Computed values

crystal  symmetry  case  theory  remark  result
Si(100)(2×1) with two H atoms per dimer (one on each Si)  -  etch step (*Si)2(*SiH)SiF + HF(g) + H2O(g) → (*Si)(*SiH)SiF2 + *SiH + H2O(g) (HF breaking the Si-Si back bond, with H2O as the proton's relay; doped with As; As in place of a subsurface Si, two bonds from the site), 1.18 nm² slab model  RPBE//r2SCAN+rVV10  not checked against measurements; a state is metallic, and so sensitive to the k-mesh; for very heavy doping, and the dopant's effect is uncertain by about 0.1 eV  ΔE_rxn with reactants and products at infinite separation -0.25 eV; relative energy of the adsorbed product state (separated reactants = 0) -0.24 eV; desorption energy E_des of the volatile product -0.01 eV
gaseous Zr(OMe)4  -  name: tetramethoxozirconium  binary-encounter-Bethe (BEB) theory on G0W0 levels//ωB97X-D3(BJ)  not checked against measurements  total ionisation cross section σ_ion for 10 eV electrons 0.0144 Å²; total ionisation cross section σ_ion for 12 eV electrons 1.07 Å²; total ionisation cross section σ_ion for 15 eV electrons 3.14 Å²; total ionisation cross section σ_ion for 20 eV electrons 8.37 Å²; total ionisation cross section σ_ion for 30 eV electrons 15.9 Å²; total ionisation cross section σ_ion for 50 eV electrons 22.6 Å²
BeTe (beryllium telluride)  F-43m  under uniaxial tension along [111], all other stress components relaxed  DFT-PBEsol  -  true tensile stress σ at ε = 1% 1.17 GPa; true tensile stress σ at ε = 2.5% 2.84 GPa; true tensile stress σ at ε = 5% 5.41 GPa; true tensile stress σ at ε = 7.5% 7.64 GPa; true tensile stress σ at ε = 10% 9.42 GPa; true tensile stress σ at ε = 12.5% 10.6 GPa
ZnBr2 (CdI2 type) on PtSe2 as a parallel bilayer in the eclipsed AbC AbC stacking  -  atomic planes listed from the bottom, A/B/C for anions, layers strained to share one in-plane unit cell  optB86b-vdW  not checked against measurements  out-of-plane potential difference (top minus bottom, in vacuum) 228.8 mV; interlayer shear phonon frequency with the layers treated as rigid 14.5 cm-1; rigid-layer breathing mode frequency 25.5 cm-1
H/Si0.5Ge0.5(100)-(2×1) (1 H per dimer atom) + HF (3.3 nm⁻²)  -  recoil ejection of SiHF from the surface, recoil: 5.479 eV to whole SiHF, direction: outward normal, Si-Ge bonds to surface: 2, depth of group's Si below highest atom: 3.13 Å, cell: 1.22 nm², temperature: 0 K, one trajectory  r2SCAN molecular dynamics  -  maximum slab-atom displacement d_max as the SiHF clears the surface 0.74 Å
amorphous In-Ga-Zn-O (In:Ga:Zn = 3:2:1)  -  O atom (bonded to 1 In and 2 Ga; 2.92 Å from the defect) at an O vacancy (charge +2; the missing O was bonded to 1 In, 2 Ga and 1 Zn; nearest metals In at 2.3 Å, Ga at 2.3 Å, Ga at 2.4 Å, Zn at 2.9 Å and Ga at 3.0 Å)  LAK on r2SCAN geometries  such values missed their lab check; a learned potential made the glass; the sign means little, as η is near 1  NQCC C_Q for ¹⁷O -3.60 MHz
uncovered monoclinic WO3 (001)  -  etch step CHF3(g) → CHF2 (on 1 O) + F (on 1 W) (CHF3 breaking its C-F bond), A = 1.08 nm² per surface cell  HSE06-D3(BJ)//r2SCAN+rVV10  not checked against measurements; a lower path may exist  activation barrier relative to the adsorbed state 2.06 eV; relative energy of the transition state, with the separated reactants as zero 1.68 eV; barrier height for the reverse reaction 1.74 eV; overall energy barrier (largest energy rise from any state to any later state) 2.06 eV
hydroxylated (0001) surface of wurtzite ZnO with 5.6 bridging OH groups per nm²  -  surface O atom (bonded to Zn, and to Hf of the adsorbate; 0.6 Å above the adsorbate-free surface's top heavy atom) beside the adsorbed product of the step O-H* + Hf(NMe2)4 → O-Hf(NMe2)3* + HNMe2, θ = 0.92 nm⁻²  r2SCAN on r2SCAN+rVV10 geometries  the slab has an unscreened polarization field; the product may have lower forms  Bader charge on O in the ground state -1.22 e; atoms-in-molecules (AIM) charge on O with the core vacancy present and its charge counted -0.74 e
Cu (copper)  Fm-3m  (111) cleavage through a layer of substitutional S on Cu sites, 9.04 S atoms/nm² (1 per 2 primitive surface cells), charge-neutral supercell, cleaved between atomic layers 2.06 Å apart, S on the relaxed cleavage surface  DFT-r2SCAN  -  Bader charge on S -0.47 e; shortest S-Cu interatomic distance 2.264 Å; S height above the topmost host atom 0.63 Å
reaction Rh(EtCp)(chd)* → Rh(chd)* + (EtCp)* on Rh(211) precovered with 7.9 NH per nm²  -  1.78 nm² cell, chd: 1,3-cyclohexadiene  harmonic transition-state theory on RPBE//rev-vdW-DF2  only an estimate, as no saddle converged; may be too fast, as any rise to the separated fragments isn't counted  common logarithm of the reaction probability per surface collision from the gas phase at 300 °C, layer blocking not included -36.3
solid Fe2(C3H6Se2)(CO)6 (C3H6Se2 has SMILES [Se-]CCC[Se-])  -  molecular crystal, space group P21, 2 formula units per primitive cell, an ordered model of a disordered crystal  rev-vdW-DF2  this method missed its lab check on differences between like compounds; melting and decomposition are ignored; this method overstates metal-organics' vapor pressures, on average over tenfold; this functional's sublimation energies depend on the pseudopotentials  log₁₀[p_vap(25 °C)/Pa] -0.9; log₁₀[p_vap(75 °C)/Pa] 1.7; log₁₀[p_vap(125 °C)/Pa] 3.6; equilibrium sublimation temperature at p = 1 Torr 359 K
amorphous Ga-Zn oxide (Ga:Zn = 1:1)  -  Ga atom (bonded to 4 O; 3.54 Å from the defect) at an O vacancy holding one H (charge +1; as H on metal; the missing O was bonded to 1 Ga and 2 Zn; nearest metals Zn at 1.6 Å, Zn at 1.9 Å, Ga at 2.8 Å, Ga at 3.2 Å and Ga at 3.4 Å)  DFT-r2SCAN  such values missed their lab check; a learned potential made the glass; includes a lasting rearrangement of the glass  ⁷¹Ga quadrupole coupling C_Q (eQV_zz/h) -13.9 MHz; quadrupolar asymmetry 0.55
Zn-Te bond breaking by acid hydrolysis (H3O⁺, aqueous) in the Zn(OH)(H2O)2-TeH cluster model of ZnTe  -  explicit solvation by 3 extra waters, 1 molar etchant, hydrolytic mechanism  r2SCAN-D4/SMD//B3LYP-D4  this method missed its lab check; the metal has fewer neighbors than in many solids, so may react far more easily than its film; the metal may hold too few waters; ωB97M-V's barriers on metals are below measured ones  ΔG‡ at 25 °C (maximum rise in G from the reactants or any prior minimum) 43.7 kJ mol⁻¹; log₁₀(k_TST/s⁻¹) per bond (25 °C, [etchant] = 1 M) 5.1
monoclinic zirconium oxide  P21/c  pair made of O-site Cl and Zr-site Sc (ClO–ScZr), charge -1, spin 1/2, on the O site with 3 Zr at a mean 2.09 Å, about C1 symmetry, nucleus: Cl with 1 Sc at 2.40 Å, 2 Zr at 2.44 to 2.56 Å and 3 O at 2.69 to 2.74 Å, part of the defect, 2.44 Å from the atom with the most spin  DD-PBE0 on HSE06 geometries  the isotropic part lacks core polarization  a_iso(³⁵Cl) -2.07 MHz; b(³⁵Cl) (with A∥ = a + 2b) 0.42 MHz
splitting of SiH2N(CH3)2* into N(CH3)2* and SiH2* on the (010) face of NiSi terminated by nickel and silicon (b the shortest axis, c the longest)  -  -  optB88-vdW//rev-vdW-DF2  the same calculation in rev-vdW-DF2 missed its lab check  barrier height from the adsorbed reactant to the transition state 0.19 eV
amorphous InGaZnO4 quenched at 270 K/ps  -  O atom (neighbours In at 2.05 Å (which has 5 O), In at 2.08 Å (6 O), In at 2.12 Å (6 O); 3.73 Å from the defect) at an O vacancy (charge 0; the missing O was bonded to 2 In and 1 Ga; nearest metals Ga at 1.1 Å, In at 2.0 Å, In at 3.0 Å, Zn at 3.2 Å and In at 3.6 Å), convolved with a 1 eV broadening function, energies calibrated on the observed peak of ZnO  LAK with a full core hole on r2SCAN geometries  not checked against measurements; a learned potential made the glass; includes a lasting rearrangement of the glass  O K-edge XAS peak cross-section (1st of 4 peaks) 0.95 Mb; X-ray absorption cross-section σ at the 2nd of 4 O K-edge peaks 0.76 Mb; oxygen K-edge X-ray absorption cross section at peak 3 of 4 0.66 Mb; O K-edge XAS peak cross-section (peak 4 of 4) 0.38 Mb
gas-phase protolysis Rh(CH2CHCHCH2)Cp + HCl → Rh(CH2CHCHCH2)Cl + CpH  -  -  PBE0-D3(BJ)//ωB97X-D3(BJ)  the same calculation in ωB97M-V missed its lab check on transition metals' reaction enthalpies  enthalpy of reaction at 298 K 93.4 kJ mol⁻¹
one adsorbed Hf atom on an Zn(0001) substrate  -  -  RPBE  the same calculation in r2SCAN+rVV10 missed its lab check on metal adatoms  adsorption energy relative to the free atom (negative = bound) -3.288 eV
aqueous conversion of [Ce(C2H7O7P2)(H2O)7]³⁺ (tricapped trigonal prismatic, singlet, ligand bound by 2 phosphoryl O, protonated at alcohol O and phosphoryl O ×3) to [Ce(C2H7O7P2)(H2O)8]³⁺ (capped square antiprismatic, singlet, ligand bound by 1 phosphoryl O, protonated at alcohol O and phosphoryl O ×3)  -  balanced by liquid water; ligand, in any protonation state: 1-hydroxyethane-1,1-diphosphonate  r2SCAN-D4/SMD//B3LYP-D4 with no outer waters  not checked against measurements  ΔG⦵ at 25 °C 20.8 kJ mol⁻¹
WO2(OH)-NHWO2OH + H2O2 reaction (aq, W–N cleavage, O–O retained, cluster model of oxidized W nitride surface)  -  pathway with the entering group first bound to the metal, at 1 M etchant with 3 more explicit waters  PBE0-D3(BJ)/SMD//B3LYP-D4  this method missed its lab check; the change with temperature is unreliable; the metal has fewer neighbors than in many solids, so may react far more easily than its film; the metal may hold too few waters; ωB97M-V's barriers on metals are below measured ones; forms with a further bridge, which can be much lower, were left out  log₁₀(k_TST/s⁻¹) per bond (80 °C, [etchant] = 1 M) 9.0
HfO2(001) (monoclinic, clean surface)  -  surface Hf atom (bonded to 6 O, and to C of the adsorbate; 0.8 Å below the adsorbate-free surface's top heavy atom) beside reacted AlEt3 (split into C4H10Al (on Hf and O) and C2H5 (on Hf)), θ = 0.95 nm⁻²  HSE06 ΔSCF on r2SCAN+rVV10 geometries  its lab check passed, but had no case like this; the surface is metastable, as it has a lower form; its calibration, in a metal, may not carry over; other products may be lower; less sure for a transition metal in a compound  Hf 4f7/2 BE (vs. E_vac of the adsorbate-free surface, one-point calibration to experiment) 22.14 eV
product-side complex on the gas-phase ligand-exchange pathway from Nb(CH3)Cl4 + Al(CH3)3 to Nb(CH3)2Cl3 + Al(CH3)2Cl  -  2S+1 = 1  r2SCAN-D4//ωB97X-D3(BJ)  not checked against measurements  relative enthalpy at 298 K (vs. separated reactants) -98.7 kJ mol⁻¹
α-cristobalite SiO2(101) with 4.9 single silanols per nm²  -  reaction O-Ti(C5H5)(NMe2)2* + O3 → O-Ti(NMe2)2(C5H5O3)* (oxidant's insertion; following O-H* + TiCp(NMe2)3 → O-Ti(C5H5)(NMe2)2* + HNMe2; the grafted Ti is bonded to one O of the surface), 1.63 nm² cell  r2SCAN+rVV10  an electron probably moves on adsorption; the surface has already gained unpaired spins  zero-point energy correction to the activation energy from the adsorbed state -0.01 eV; ΔZPE_ads before reaction 0.03 eV
reaction Ru(acac)2(CO)2* + H* → Ru(acac)(CO)2* + Hacac* on Ru(0001) precovered with 7.5 H per nm²  -  1.59 nm² cell, Hacac: acetylacetone (enol), acac: acetylacetonate  RPBE//rev-vdW-DF2  only an estimate, as no saddle converged; the clean surface's cell may differ in width; the clean surface's value is doubtful  change in transition-state energy from the clean surface, with both energies relative to the gas 1.13 eV